Calculated properties

When a single N-for-O substitution in an amorphous InGaZnO₄ model obtained by cooling at 3 K ps⁻¹ (at an O site originally bonded to In at 2.06 Å, In at 2.09 Å, In at 2.10 Å, Fermi level at the conduction band minimum, against ½N2 and ½O2) is calculated with HISS (remark: a learned potential made the glass; not checked against measurements, and a related check on crystals missed; a single hole may be bound too weakly; one site in one model), the formation energy at charge 0 is 4.73 eV.
When the reaction CH2CH(CH3)2* → H* + CH2C(CH3)2(g) (β-hydride elimination; the group's β H atom goes to a surface Si atom that is two bonds from its site) at the two atoms of one dimer (Si-CH2CH(CH3)2 and Si-H) on Si(001)-(2×1), bare except at the reaction site (2.36 nm² cell) is calculated with transition-state theory on HSE06-D3(BJ)//r2SCAN+rVV10 (remark: not checked against measurements; a state with two lone dangling bonds may have a lower, spin-polarized form; the products lie above the transition state), the log k (base 10, s⁻¹), 400 °C is 3.2, the log k (base 10, s⁻¹), 600 °C is 5.6, the log k (base 10, s⁻¹), 800 °C is 7.1 and the log k (base 10, s⁻¹), 1000 °C is 8.1.